Simulation summary

When a Ga vacancy with added H near the interface of Si3N4 on the polar faces of Al0.25Ga0.75N (3.2 Å into the Al0.25Ga0.75N from interface 1, the metal face, (0001), of Al0.25Ga0.75N against Si3N4) is calculated with DFT (r2SCAN) (remark: one site in one model; the defect moves or rebonds away from this site; includes a wider rearrangement of the stack; not checked against measurements), the dissociation energy for release of a free H atom, defect charge q = +3 in both initial and final states is 4.06 eV, the dissociation energy for release of a free H atom, defect charge q = +2 in both initial and final states is 4.50 eV and the binding energy relative to an isolated H atom (positive if bound) with the Fermi level at the valence band maximum of Al0.25Ga0.75N is 4.24 eV.
When N on C's site with added H near the interface of nitrided SiO2 on the polar faces of 4H-SiC (1.4 Å into the 4H-SiC from interface 1, the Si face, (0001), of 4H-SiC against nitrided SiO2) is calculated with hybrid DFT (HSE06) (remark: one site in one model; its depth differs with its charge; not checked against measurements), the dissociation energy for release of a free H atom, defect charge q = +1 in both initial and final states is 0.36 eV, the energy required to remove the bound H as a free atom when the Fermi level lies at the 4H-SiC valence band maximum (VBM) is 3.20 eV and the E_bind(H) (isolated-atom reference, exothermic positive, EF at midgap of 4H-SiC) is 1.64 eV.
We ran DFT (r2SCAN) on C_Si + H near the Si3N4/Si(001) interface (z = 3.8 Å into Si, with z = 0 at interface 1) (remark: one site in one model; not checked against measurements) and found that its dissociation energy for release of a free H atom, defect charge q = 0 in both initial and final states is 2.19 eV, its hydrogen binding energy referenced to the free atom for a Fermi level at the silicon valence band edge (positive when bound) is 3.12 eV, its H binding energy with respect to the isolated atom, Fermi energy at the centre of the Si band gap (positive if binding is favourable) is 2.74 eV and its dissociation energy to release a free H atom with the Fermi level at the CBM of Si (positive if bound) is 2.36 eV.
We ran DFT (r2SCAN) on V_O–H complex near the a-HfO2/a-SiO2 interface (within non-crystalline HfO2, 2.0 Å from interface no. 1) (remark: one site in one model; the defect moves or rebonds away from this site; a lower structure may be missing; the passivant doesn't stay bonded at the defect; a nearby site is lower; a lower state of another sort isn't counted; not checked against measurements) and found that its dissociation energy for release of a free H atom, defect charge q = +2 in both initial and final states is 0.50 eV.
When Ge on Ga's site with added H near the interface of Al2O3 on cation-terminated In0.5Ga0.5As(001) (3.6 Å below interface 1 on the In0.5Ga0.5As side, top Al2O3/cation-terminated In0.5Ga0.5As(001) interface) is calculated with hybrid DFT (HSE06) (remark: one site in one model; the passivant doesn't stay bonded at the defect; includes a wider rearrangement of the stack; not checked against measurements), the binding energy relative to an isolated H atom (positive if bound) with the Fermi level at the valence band maximum of In0.5Ga0.5As is 1.88 eV, the energy released on binding a free H atom with the Fermi level in the middle of the In0.5Ga0.5As band gap is 1.62 eV and the binding energy with respect to free atomic hydrogen for a Fermi level at the In0.5Ga0.5As conduction-band edge (positive means favourable) is 1.36 eV.
When a vacant Si site with added H near the interface between amorphous SiO2 and the amorphous InGaZnO4 beneath it (within non-crystalline SiO2, 1.8 Å from interface no. 1) is calculated with hybrid DFT (HSE06) (remark: one site in one model; the defect moves or rebonds away from this site; includes a wider rearrangement of the stack; an unsure charge correction; the passivant doesn't stay bonded at the defect; not checked against measurements), the dissociation energy for release of a free H atom, defect charge q = -3 in both initial and final states is 5.83 eV.